DFT results

Formula, Symmetry, Functional, Result
Mg2Sn2Bi, P21/m, r2SCAN+rVV10, Bi 6p PDOS per atom integrated over occupied states 3.6; occupied Bi 6p band centre relative to EF -2.83 eV
NiMn3Cr2(PO4)6, P1, r2SCAN+U, average volume per atom 11.5 Å³/atom